Simulation summary

Crystal & Symmetry & Case & Method & Remark & Result \\
\hline
a-InGaO (In:Ga = 3:1) & - & In atom (bonded to 6 O; 3.91 Å from the defect) at interstitial H (charge -1; as H on metal; nearest metals In at 1.8 Å, In at 2.3 Å, Ga at 2.4 Å, Ga at 2.6 Å and Ga at 2.9 Å) & HSE06 on r2SCAN geometries & such values missed their lab check, which had only other elements; a learned potential made the glass; it may ionize in a larger cell; usually not the lowest form at this charge; the sign means little, as η is near 1 & ¹¹⁵In C_Q 180 MHz \\
a Si vacancy near the interface of nitrided SiO2 on the polar faces of 4H-SiC & - & 0.6 Å into the 4H-SiC from interface 1, the Si face, (0001), of 4H-SiC against nitrided SiO2, at a site bonded to 3 C + 1 N & DFT-HSE06 & one site in one model & total spin magnetisation in charge state -4 0.00 μ_B; d(C–C), shortest across the vacancy in the -4 charge state 3.31 angstrom \\
Si–N bond cleavage by aqueous H2F3⁻ in the silicon nitride cluster model Si(NH2)2(OH)-NH2 & - & 3 further explicit waters, etchant at 1 mol/L, associative path & ωB97M-V/C-PCM//B3LYP-D4 & this method missed its lab check; the change with temperature is unreliable; ωB97M-V's Si-N barriers are far below those from measured etch rates & log10 of the per-bond transition state theory rate in s⁻¹ at 80 °C in 1 M etchant 7.0 \\
gaseous ZrEt4 & - & name: tetraethylzirconium & binary-encounter-Bethe (BEB) theory on Hartree-Fock orbitals with an ωB97M-V threshold & not checked against measurements & electron-impact ionisation rate coefficient for Maxwellian electrons at kT = 2 eV 1.3e-15 m³/s \\
a-GaZnO (Ga:Zn = 1:1) & - & O atom (bonded to 1 Ga and 2 Zn; 3.94 Å from the defect) at an O vacancy holding one H (charge -1; as H on metal; the missing O was bonded to 2 Ga and 1 Zn; nearest metals Zn at 1.7 Å, Ga at 1.9 Å, Zn at 2.5 Å, Zn at 3.0 Å and Ga at 3.1 Å) & HSE06 on r2SCAN geometries & such values missed their lab check; a learned potential made the glass; metals trap two of the electrons; includes a lasting rearrangement of the glass & ¹⁷O quadrupolar coupling constant C_Q 4.96 MHz \\
an N dangling bond (backed by two Si) with added F near the interface of nitrided SiO2 on Si0.75Ge0.25(110) strained to Si & - & 0.2 Å into the Si0.75Ge0.25 from interface 2 & DFT-r2SCAN & one site in one model; shallow levels aren't counted; a lower structure may be missing & sole stable charge state within the Si0.75Ge0.25 band gap 0.00 e \\
a-InZnO (In:Zn = 2:1) & - & 11 O atoms (those within 4 Å of the defect) at an O vacancy (charge 0; the missing O was bonded to 3 In; nearest metals In at 1.6 Å, In at 2.0 Å, In at 2.1 Å, Zn at 3.6 Å and Zn at 3.6 Å) & DFT-r2SCAN & not checked against measurements; a learned potential made the glass & mean O 1s ΔBE (initial state, same atoms, defective minus defect-free) 0.12 eV \\
La on Ta's site in amorphous Ta39Al14N47 & - & mean over sites & PBEsol on r2SCAN geometries & not checked against measurements; a learned potential made the glass & E_sub (vs. bulk La and bulk Ta) 0.89 eV \\
initially bare Al(100), then modified (added F: 3.1 per nm²) & - & recoil ejection of F from the surface, kick along the outward normal to the F atom, which has 1 F-Al bond to the surface and is outermost, 1.27 nm² cell at 0 K & RPBE on r2SCAN geometries & the same calculation in r2SCAN missed its lab check on differences between elements' cohesive energies & neutral F removal energy at frozen geometry 6.73 eV \\
baddeleyite (ZrO2) & - & defect pair of Ta at the Zr position and a vacancy on the O sublattice (Ta_{Zr}–V_{O}), charge 0, spin 1/2, on the O site with 4 Zr at a mean 2.21 Å, about C1 symmetry, nucleus: Zr with 7 O at 2.05 to 2.27 Å, 3.42 Å from the atom with the most spin & DD-PBE0 on HSE06 geometries & - & N↑ − N↓ in the atom's Voronoi cell 0.009 electrons \\
adsorbed WF6 on rutile GeO2(110) after fluorination to 5.6 terminal plus 5.6 bridging F per nm² & - & coverage 0.93 per nm², intact & rev-vdW-DF2//r2SCAN+rVV10 & not checked against measurements; depends on the slab's thickness & E_slab+ads − E_slab − E_ads,free -0.22 eV \\
Si-terminated HfSi(210) slab with SiF2 adsorbed (bulk axes b < c < a) & - & - & optB88-vdW//rev-vdW-DF2 & the same calculation in rev-vdW-DF2 missed its lab check & chemisorption or physisorption energy (negative if bound) -1.88 eV; formation energy w.r.t. HF(g) + SiH4(g) + H2(g) -3.07 eV \\
monoclinic HfO2 & P21/c & Ta on Hf's site next to Y on Hf's site, in its lowest form at each charge & DFT-HSE06 & the supercell may bias an open shell's anisotropy; not checked against measurements & Fermi level above EV at which the stable charge state changes between +1 and 0, for a hydrostatic volume change of -1.5% 0.309 eV; Fermi level above EV at which the stable charge state changes between +1 and 0, for a hydrostatic volume change of +1.5% 0.317 eV; (+1/0) charge transition level above the VBM at -2% biaxial strain in the (001) plane 0.324 eV; (+1/0) charge transition level above the VBM at +2% biaxial strain in the (001) plane 0.340 eV; thermodynamic transition level ε(+1/0) relative to the valence band maximum, uniaxial stress along [100] giving -1% strain 0.314 eV; thermodynamic transition level ε(+1/0) relative to the valence band maximum, uniaxial stress along [100] giving +1% strain 0.299 eV \\
O vacancy with Mg in place of Hf beside it near the interface of monoclinic HfO2(001) on amorphous SiO2 & - & 0.7 Å into the monoclinic HfO2 from interface 1 & DFT-HSE06 & one site in one model; this method missed its lab check & thermodynamic transition level ε(0/-1) referenced to the valence band maximum of monoclinic HfO2 5.18 eV \\
a-InZnO (In:Zn = 5:1) & - & O atom (bonded to 3 In; 2.85 Å from the defect) at interstitial H (charge -1; as H on metal; nearest metals In at 1.9 Å, In at 2.0 Å, Zn at 2.7 Å, In at 2.9 Å and In at 3.5 Å) & DFT-r2SCAN & not checked against measurements; a learned potential made the glass; usually not the lowest form at this charge; includes a lasting rearrangement of the glass; without the cell's charged background, about 0.2 eV higher per unit of positive charge; with the core hole its sign may differ & initial-state O 1s core-level binding energy shift relative to the O average in the defect-free film -0.48 eV; ΔEB(O 1s, initial state) with respect to the same site in the defect-free cell 0.05 eV \\
adsorbed F2 on rutile SnO2(110) after fluorination to 4.7 terminal plus 4.7 bridging F per nm² & - & coverage 0.78 per nm², intact & ωB97M-V//r2SCAN+rVV10 & not checked against measurements; depends on the slab's thickness & E_slab+ads − E_slab − E_ads,free -0.15 eV \\
third transition state in the aqueous cleavage of the Si-O bond of Si(NH2)3-OSiH3 (a cluster model of silicon oxynitride) by F⁻ with NH4⁺ & - & 3 further explicit waters, etchant at 1 mol/L, its parts already together, associative path; at this point: Si-F forms & B3LYP-D4/C-PCM & - & d(Si–O) for the bond to the leaving group 1.673 angstrom; magnitude of the unstable-mode frequency 92 1/cm; r(Si–F, forming) 2.618 angstrom; angle θ between the incipient bond and the bond to the leaving group (LG) 78 deg \\
bare InAs(110) & - & band of the antisymmetric C-H stretch of CH3 bonded to N (2 modes per cell) at the reacting site after the step SiMe3(NMe2) → SiMe3* + NMe2*, 1.6 nm² cell & r2SCAN+rVV10 & not checked against measurements; the product may have lower forms & out-of-plane IR intensity per cell 7.2 km/mol \\
AlN & - & defect pair of Y at the Al position and a vacancy on the N sublattice (Y_{Al}–V_{N}), charge 0, spin 1/2, about Cs symmetry, nucleus: Al with 4 N at 1.88 to 1.93 Å, 4.78 Å from the atom with the most spin & DFT-HSE06 & - & aluminum-27 nuclear quadrupole coupling eQV_zz/h 3.95 MHz; quadrupole asymmetry parameter 0.24; N↑ − N↓ in the atom's Voronoi cell 0.007 electrons; s-orbital spin population in the atom's PAW sphere 0.001 electrons; atomic p spin population ρp (PAW sphere) 0.002 electrons; d-projected spin magnetization within the atom's PAW sphere 0.001 electrons \\
intermediate 1 in the scission of the Si-O bond of SiO2 (cluster model SiF3-OSi(OH)3) by the HF2⁻ anion in an aqueous medium & - & 2 further explicit waters, etchant at 1 mol/L, associative path; at this point: adduct & ωB97M-V/SMD//B3LYP-D4 & - & Wiberg bond order (WBO) of the silicon–oxygen bond to the leaving group 0.67; central Si atomic charge (IAO) 2.06 e; IAO atomic charge on the departing O atom -1.03 e \\
4H-SiC & P63mc & F on C's site next to vanadium (V, which isn't a vacancy) on Si's site, 4H polytype, charge -1, spin 3/2, on the hexagonal site of Si and the quasi-cubic site of C, about Cs symmetry, nucleus: Si with 4 C at 1.84 to 1.91 Å, 3.08 Å from the atom with the most spin, mean of 2 alike & DD-PBE0 on HSE06 geometries & the isotropic part lacks core polarization & A_iso(²⁹Si) -14.1 MHz; anisotropic part b of the silicon-29 hyperfine interaction (where A∥ = a + 2b) -0.38 MHz \\
amorphous InGaZnO_x (In/Ga/Zn molar ratio 2/1/3) & - & O atom (neighbours Ga at 1.88 Å (which has 4 O), In at 2.18 Å (5 O), In at 2.25 Å (4 O), In at 2.34 Å (5 O); 2.6 Å from the defect) at an O vacancy (charge 0; the missing O was bonded to 3 In; nearest metals In at 1.9 Å, In at 2.0 Å, In at 2.6 Å, Ga at 2.7 Å and Ga at 3.2 Å), 1 eV broadening, energy scale calibrated to ZnO's measured peak & LAK with a full core hole on r2SCAN geometries & not checked against measurements; a learned potential made the glass & O K-edge absorption intensity at the top of peak 1 of 4 (as a cross section) 0.87 Mb; O K-edge absorption cross section at the 2nd of 4 peaks 0.80 Mb; O K-edge XANES intensity at the top of peak 3 of 4 (as a cross section) 0.61 Mb; O K-edge XAS peak cross-section (peak 4 of 4) 0.37 Mb \\
wurtzite GaN with Zn on 8.33% of the cation sites and Zr on 8.33% of the cation sites & - & (0001) film at -2% biaxial strain, one quasi-random Ga40Zn4Zr4N48 cell, uniform polarization reversal through the layered hexagonal structure & r2SCAN+rVV10 & - & average displacement of the anions with respect to the cations 1.328 angstrom; path-averaged Z* per anion -2.91 e \\
BN & F-43m & Fe interstitial (Fe_{i}), charge +1, 1 unpaired electron & r2SCAN + T-matrix & not checked against measurements; the defect's scattering is probably a little low; a charged defect's resonance can depend on the cell's size; leaves out scattering by the defect's spin or reorientation; rough, as an atom is too loosely held to be harmonic & first (lowest) phonon-scattering resonance frequency, from phase shifts, whether sharp or broad 2.4 THz \\